Computed values

According to hybrid DFT (HSE06), an O vacancy near the interface of amorphous HfO2 on amorphous Al2O3 (0.1 Å into the amorphous Al2O3 from interface 1) (remark: one site in one model; a metastable level; a nearby site is lower; a lower state of another sort isn't counted; this method missed its lab check) has a (+1/0) charge transition level above the a-HfO2 VBM of 3.93 eV.
At the TASK level, V_O + N near the interface of a-HfO2 on a-SiO2 (within non-crystalline SiO2, 1.5 Å from interface no. 1) (remark: one site in one model; the same calculation in HSE06 missed its lab check) shows a (+1/-1) charge transition level above the a-HfO2 VBM of 1.07 eV.